[r2SCAN] CeIrGe3 [I4mm]: compression modulus = 111 GPa
[r²SCAN+rVV10] C11H11NO2 [P21, no. 4]: slope of E_g versus pressure = -105 meV/GPa, calculated hydrostatic deformation potential of the gap (dE_g/dlnV) = 1.37 eV, calculated change in the smallest direct energy gap per unit volumetric strain = 1.48 eV, bulk modulus of elasticity = 13.0 GPa
[r2SCAN] N6Pm2PuSr3 [C2/m, no. 12] (remark: 4f levels left out): energy above the ground-state hull = 3 meV atom⁻¹, crystallographic density D_x = 7.23 g/cm³, M_tot (excl. 4f) = 2 μB per formula unit
[r2SCAN] As4CsF13 [I-4, no. 82]: Cs 5p PDOS per atom integrated over occupied states = 6.0, occupied Cs 5p band center relative to the valence band maximum = -4.87 eV, As 4s PDOS per atom integrated over occupied states = 1.6, occupied As 4s band center relative to the valence band maximum = -5.98 eV, As 4p PDOS per atom integrated over occupied states = 1.3, occupied As 4p band center relative to the valence band maximum = -3.71 eV
[r²SCAN+rVV10] 1T-SSeV [P3m1, no. 156]: electric field gradient V_zz at V = -3.88 ×10²¹ V/m², electric field gradient asymmetry η at the vanadium nucleus = 0.00, magnitude of the V quadrupole coupling constant = 4.88 MHz, highest pure quadrupole resonance frequency of vanadium = 1.05 MHz, electric field gradient V_zz at Se = -12.8 ×10²¹ V/m², electric field gradient asymmetry η at the selenium nucleus = 0.00
[r²SCAN+rVV10] AmCrO6 [C2, no. 5]: americium site moment = 2.57 μ_B
[r2SCAN] As2NiZr6 [P-62m, no. 189]: interband part of Im ε(ω) at a photon energy of 0.5 eV = 60, interband part of Im ε(ω) at a photon energy of 0.75 eV = 35, interband part of Im ε(ω) at a photon energy of 1 eV = 32, interband part of Im ε(ω) at a photon energy of 1.25 eV = 33, interband part of Im ε(ω) at a photon energy of 1.5 eV = 32, interband part of Im ε(ω) at a photon energy of 2 eV = 20
[HSE06] C32H16I2N8Sn [P-1]: calculated VBM–CBM gap = 1.40 eV